First-principles data

Within r2SCAN+rVV10, fluorinated anatase TiO2(001), with 4.7 terminal F per nm², after adsorbing 6.2 HF per nm² (1.28 nm² cell) (remark: a rebuilt layer, which a real surface needn't reach; from a provisional projection) is found to have a mean H-O ICOHP for added H bonded to 1 O of -8.91 eV and a mean H-O bond order (ICOBI) for added H bonded to 1 O of 0.71.
Within r2SCAN+rVV10, a rearranged form of bare monoclinic ZrO2(001), after adsorbing 2.8 HBr per nm² (1.07 nm² cell) (remark: a rebuilt layer, which a real surface needn't reach; from a provisional projection) is found to have a mean H-O ICOHP for added H bonded to 1 O of -9.21 eV and a mean H-O bond order (ICOBI) for added H bonded to 1 O of 0.73.
Within r2SCAN+rVV10, (111)-oriented bixbyite-phase In$_{2}$O$_{3}$ with HCl adsorbed on its previously bare surface at an areal density of 6.8 nm⁻² (1.78 nm² surface cell) (remark: a rebuilt layer, which a real surface needn't reach; from a provisional projection) is found to have a mean H-O ICOHP for added H bonded to 1 O of -9.07 eV and a mean H-O bond order (ICOBI) for added H bonded to 1 O of 0.74.